Relaxed structures from a DFT study of the ligand transfer F* + SiCl2(CH3)2 → Cl* + SiFCl(CH3)2, which hands Cl to a top In atom (originally bonded to 6 F) on InF3(01-12)

They can include metastable forms and reference structures, such as a clean host or a free molecule. Learned potentials proposed many of the starting structures, and made any amorphous part.

A slab (C2Cl2F72H6In24Si), relaxed in r2SCAN+rVV10 with the first 24 atoms held:
107
Lattice="11.4597 0 0 5.7299 10.2496 0 0 0 27.5" pbc="T T F"
F 4.925 1.24 6.003
F 10.655 1.24 6.003
F 7.801 6.435 6
F 13.531 6.436 6
F 10.554 8.828 6.565
F 16.284 8.828 6.565
F 7.689 9.105 6.56
F 13.419 9.105 6.56
F 5.389 3.709 6.727
F 11.118 3.709 6.727
F 2.524 3.971 6.723
F 8.254 3.971 6.723
In 0.406 0.037 7.272
In 6.136 0.037 7.272
F 1.966 1.437 7.312
F 7.696 1.437 7.312
In 3.796 2.465 7.317
In 9.526 2.465 7.317
In 6.662 5.218 7.319
In 12.392 5.218 7.319
F 4.825 6.239 7.313
F 10.555 6.239 7.314
In 9 7.645 7.278
In 14.73 7.645 7.277
F 4.722 0.988 8.48
F 10.458 0.995 8.482
F 7.568 6.71 8.467
F 13.292 6.722 8.462
F 9.63 8.361 9.133
F 15.351 8.393 9.116
F 6.771 9.582 9.125
F 12.487 9.57 9.122
F 3.721 3.343 9.193
F 9.459 3.347 9.197
F 6.623 4.294 9.179
F 12.331 4.34 9.212
F 5.827 6.761 10.482
F 3.011 0.863 10.605
F 8.73 0.867 10.602
F 8.796 5.909 10.632
F 14.494 5.914 10.648
F 11.573 6.753 10.563
F 5.957 1.76 10.688
F 11.679 1.756 10.712
In 4.094 2.56 11.097
In 9.813 2.56 11.099
In 6.934 5.111 11.079
In 9.794 7.651 11.099
In 15.514 7.656 11.064
In 6.944 10.237 11.108
In 12.661 10.233 11.095
In 12.661 5.089 11.154
F 7.949 8.478 11.531
F 13.658 8.468 11.497
F 5.088 4.306 11.566
F 16.602 9.347 11.564
F 10.861 9.355 11.599
F 2.307 3.417 11.663
F 8.036 3.455 11.657
F 10.826 4.268 11.664
F 4.275 1.809 13.043
F 7.226 5.94 12.974
F 4.443 6.91 12.968
F 10.158 6.921 13.027
F 1.38 0.623 13.091
F 7.098 0.66 13.062
F 9.971 1.823 13.057
F 12.937 5.826 13.087
F 6.34 3.492 13.705
F 14.901 9.292 13.707
F 12.172 3.39 13.837
F 9.146 9.244 13.879
F 3.437 4.105 14.717
F 9.03 4.016 14.765
In 7.197 5.022 14.834
In 4.356 7.793 14.838
In 4.871 2.599 14.873
In 10.557 2.585 14.892
In 10.134 7.73 14.932
F 11.979 8.746 14.874
F 6.192 8.783 14.885
In 13.46 10.211 14.91
In 12.987 4.94 14.998
In 7.694 10.247 14.983
F 5.61 6.264 15.449
F 8.476 6.519 15.44
F 14.189 6.62 15.386
F 11.396 6.229 15.532
F 6.112 1.09 15.609
F 8.962 1.463 15.632
F 3.199 1.581 15.579
F 11.807 1.091 15.67
F 6.07 3.803 16.172
F 11.606 3.786 16.222
F 14.7 9.031 16.192
Cl 9.055 9.062 16.8
F 13.803 4.784 17.191
H 12.718 7.643 17.421
H 4.892 5.816 17.853
H 4.232 7.468 17.865
H 11.635 6.55 18.314
C 12.604 7.051 18.332
Si 13.973 5.831 18.439
C 4.227 6.503 18.379
H 12.632 7.724 19.19
H 4.616 6.66 19.386
Cl 13.742 4.628 20.081

A slab (C2Cl2F72H6In24Si), relaxed in r2SCAN+rVV10 with the first 24 atoms held:
107
Lattice="11.4597 0 0 5.7299 10.2496 0 0 0 27.5" pbc="T T F"
F 4.925 1.24 6.003
F 10.655 1.24 6.003
F 7.801 6.435 6
F 13.531 6.436 6
F 10.554 8.828 6.565
F 16.284 8.828 6.565
F 7.689 9.105 6.56
F 13.419 9.105 6.56
F 5.389 3.709 6.727
F 11.118 3.709 6.727
F 2.524 3.971 6.723
F 8.254 3.971 6.723
In 0.406 0.037 7.272
In 6.136 0.037 7.272
F 1.966 1.437 7.312
F 7.696 1.437 7.312
In 3.796 2.465 7.317
In 9.526 2.465 7.317
In 6.662 5.218 7.319
In 12.392 5.218 7.319
F 4.825 6.239 7.313
F 10.555 6.239 7.314
In 9 7.645 7.278
In 14.73 7.645 7.277
F 4.716 0.976 8.476
F 10.462 0.997 8.483
F 7.561 6.716 8.465
F 13.286 6.72 8.461
F 9.63 8.369 9.128
F 15.354 8.377 9.121
F 6.781 9.586 9.122
F 12.493 9.573 9.123
F 3.713 3.302 9.22
F 9.447 3.34 9.202
F 6.631 4.299 9.181
F 12.341 4.305 9.188
F 5.84 6.78 10.506
F 11.572 6.764 10.525
F 8.732 0.879 10.6
F 8.803 5.915 10.618
F 14.51 5.911 10.609
F 3.016 0.872 10.674
F 5.952 1.76 10.702
F 11.677 1.765 10.718
In 9.81 2.57 11.111
In 6.946 5.122 11.078
In 12.669 5.102 11.096
In 15.514 7.649 11.083
In 9.798 7.658 11.095
In 6.934 10.236 11.099
In 12.667 10.236 11.094
In 4.103 2.571 11.156
F 5.095 4.336 11.548
F 7.944 8.474 11.505
F 13.655 8.462 11.486
F 10.827 4.3 11.603
F 16.592 9.346 11.561
F 10.869 9.355 11.608
F 2.316 3.461 11.699
F 8.039 3.469 11.695
F 7.253 5.944 12.976
F 12.992 5.892 13.015
F 4.4 6.871 12.995
F 10.19 6.907 13.009
F 1.309 0.603 13.089
F 7.145 0.666 13.053
F 9.97 1.84 13.071
F 4.302 1.908 13.124
F 14.902 9.236 13.711
F 6.237 3.547 13.764
F 12.081 3.456 13.755
F 9.095 9.192 13.836
F 9.106 4.056 14.81
In 7.229 5.031 14.837
F 12.002 8.712 14.795
In 10.579 2.587 14.912
In 12.958 4.978 14.875
In 10.146 7.742 14.908
In 15.774 7.734 14.881
F 6.154 8.729 14.905
In 13.479 10.195 14.901
In 4.87 2.599 15.048
F 3.396 4.098 15.019
In 7.642 10.182 14.954
F 3.078 1.556 15.417
F 8.465 6.568 15.419
F 5.575 6.213 15.473
F 11.353 6.187 15.499
F 14.149 6.555 15.498
F 6.123 1.036 15.595
F 8.968 1.47 15.623
F 11.769 1.062 15.678
F 11.832 3.749 16.212
F 6.277 3.798 16.22
F 14.692 9.014 16.192
Cl 9.087 9.096 16.774
F 4.514 2.341 17.383
H 3.332 5.148 17.49
H 1.525 2.444 17.789
H 4.873 5.152 18.34
C 3.83 4.839 18.412
Si 3.739 3.017 18.645
C 2.076 2.243 18.71
H 2.171 1.162 18.834
H 3.364 5.363 19.248
H 1.496 2.632 19.549
Cl 4.848 2.466 20.276
